compound  space group  method  result
Ga₂Sc₃Ge₃  I4cm, tetragonal  r2SCAN  interband ε2 (3 eV) 19; interband ε2 (5 eV) 9.6
PdCsSe  C2/m, monoclinic  r2SCAN+rVV10  interband ε2 (0.5 eV) 0.21; interband ε2 (0.75 eV) 0.52; interband ε2 (1 eV) 2.0; interband ε2 (1.25 eV) 1.1; interband ε2 (1.5 eV) 0.59; interband ε2 (2 eV) 1.3
Mo₆MgS₈  R3̄, rhombohedral  r2SCAN  interband ε2 (3 eV) 14; interband ε2 (5 eV) 9.9
Zn₄Ag₅  I4/mmm, tetragonal  r2SCAN  interband ε2 (0.5 eV) 55; interband ε2 (0.75 eV) 49; interband ε2 (1 eV) 27; interband ε2 (1.25 eV) 9.8; interband ε2 (1.5 eV) 5.9; interband ε2 (2 eV) 6.9
ZnPt₃Ba₂  Pmm2, orthorhombic  r2SCAN  interband ε2 (3 eV) 12; interband ε2 (5 eV) 5.9
YCuSi  P-6m2  r2SCAN  interband ε2 (0.5 eV) 21; interband ε2 (0.75 eV) 24; interband ε2 (1 eV) 35; interband ε2 (1.25 eV) 33; interband ε2 (1.5 eV) 21; interband ε2 (2 eV) 6.7
Bi₄Rh₆Ca  P6̄m2, hexagonal  r2SCAN  interband ε2 (0.5 eV) 43; interband ε2 (0.75 eV) 29; interband ε2 (1 eV) 32; interband ε2 (1.25 eV) 29; interband ε2 (1.5 eV) 25; interband ε2 (2 eV) 22
Zn₂Ag₂SrBa  P3̄m1, trigonal  r2SCAN  interband ε2 (3 eV) 3.1; interband ε2 (5 eV) 3.0
BaAsTeO6  P312  r2SCAN  interband ε2 (0.5 eV) 0.00; interband ε2 (0.75 eV) 0.00; interband ε2 (1 eV) 0.00; interband ε2 (1.25 eV) 0.00; interband ε2 (1.5 eV) 0.00; interband ε2 (2 eV) 0.00
InAgLa₆  I4/mmm, tetragonal  r2SCAN  interband ε2 (0.5 eV) 83; interband ε2 (0.75 eV) 72; interband ε2 (1 eV) 51; interband ε2 (1.25 eV) 45; interband ε2 (1.5 eV) 36; interband ε2 (2 eV) 23
InPdBaSi₂  I4mm, tetragonal  r2SCAN  interband ε2 (3 eV) 11; interband ε2 (5 eV) 6.5
Ca12Cu6In  Im-3  r2SCAN  interband ε2 (3 eV) 5.2; interband ε2 (5 eV) 2.8
Al₃ZnSr  I4̄m2, tetragonal  r2SCAN  interband ε2 (3 eV) 22; interband ε2 (5 eV) 4.3
YSc2AlN  P4/mmm  r2SCAN  interband ε2 (0.5 eV) 0.00; interband ε2 (0.75 eV) 0.41; interband ε2 (1 eV) 3.1; interband ε2 (1.25 eV) 11; interband ε2 (1.5 eV) 17; interband ε2 (2 eV) 26
TaLa₄N₅  I4, tetragonal  r2SCAN  interband ε2 (3 eV) 3.2; interband ε2 (5 eV) 8.6
Y8CAs3Se4  R-3m  r2SCAN  interband ε2 (0.5 eV) 8.5; interband ε2 (0.75 eV) 4.2; interband ε2 (1 eV) 3.0; interband ε2 (1.25 eV) 3.0; interband ε2 (1.5 eV) 1.9; interband ε2 (2 eV) 1.8
Ga₂BaGe₂  P3̄m1, trigonal  r2SCAN  interband ε2 (0.5 eV) 8.5; interband ε2 (0.75 eV) 5.5; interband ε2 (1 eV) 12; interband ε2 (1.25 eV) 21; interband ε2 (1.5 eV) 17; interband ε2 (2 eV) 12
Pd₅La₂  Cccm, orthorhombic  r2SCAN  interband ε2 (0.5 eV) 67; interband ε2 (0.75 eV) 42; interband ε2 (1 eV) 24; interband ε2 (1.25 eV) 19; interband ε2 (1.5 eV) 17; interband ε2 (2 eV) 15
CaMg3Zn  P21/m  r2SCAN  interband ε2 (3 eV) 5.2; interband ε2 (5 eV) 2.1
ZnPtCa₄  C2/c, monoclinic  r2SCAN  interband ε2 (3 eV) 2.3; interband ε2 (5 eV) 3.7
InMgAg₂Te₄  I4̄, tetragonal  r2SCAN+rVV10  interband ε2 (0.5 eV) 12; interband ε2 (0.75 eV) 7.5; interband ε2 (1 eV) 3.4; interband ε2 (1.25 eV) 1.9; interband ε2 (1.5 eV) 0.96; interband ε2 (2 eV) 0.83
Ga₂RhLa₈  C2/m, monoclinic  r2SCAN  interband ε2 (0.5 eV) 91; interband ε2 (0.75 eV) 54; interband ε2 (1 eV) 44; interband ε2 (1.25 eV) 39; interband ε2 (1.5 eV) 35; interband ε2 (2 eV) 25
YZn10Al2  Fmmm  r2SCAN  interband ε2 (0.5 eV) 58; interband ε2 (0.75 eV) 45; interband ε2 (1 eV) 42; interband ε2 (1.25 eV) 54; interband ε2 (1.5 eV) 55; interband ε2 (2 eV) 46
Y3Ni2Si3  Cmcm  r2SCAN  interband ε2 (0.5 eV) 42; interband ε2 (0.75 eV) 33; interband ε2 (1 eV) 25; interband ε2 (1.25 eV) 22; interband ε2 (1.5 eV) 19; interband ε2 (2 eV) 14
Ga₂PtIrCo₂Mn₂  P4̄m2, tetragonal  r2SCAN  interband ε2 (0.5 eV) 38; interband ε2 (0.75 eV) 22; interband ε2 (1 eV) 15; interband ε2 (1.25 eV) 13; interband ε2 (1.5 eV) 14; interband ε2 (2 eV) 14
W₃Ta  Cmmm, orthorhombic  r2SCAN  interband ε2 (3 eV) 19; interband ε2 (5 eV) 20
CuGeAs₂  I4̄2d, tetragonal  r2SCAN  interband ε2 (3 eV) 8.8; interband ε2 (5 eV) 11
AgPdLa₂Sb₄  P4̄m2, tetragonal  r2SCAN+rVV10  interband ε2 (3 eV) 11; interband ε2 (5 eV) 7.4
Rh₄TiY₂Ge₃  P4̄m2, tetragonal  r2SCAN  interband ε2 (3 eV) 16; interband ε2 (5 eV) 7.8
Co7Pd  P-6m2  r2SCAN  interband ε2 (0.5 eV) 55; interband ε2 (0.75 eV) 35; interband ε2 (1 eV) 29; interband ε2 (1.25 eV) 36; interband ε2 (1.5 eV) 39; interband ε2 (2 eV) 35
AlRu₂As  P4/mmm, tetragonal  r2SCAN  interband ε2 (3 eV) 15; interband ε2 (5 eV) 9.3
Zn₅Pd₆As  Immm, orthorhombic  r2SCAN  interband ε2 (3 eV) 7.7; interband ε2 (5 eV) 6.9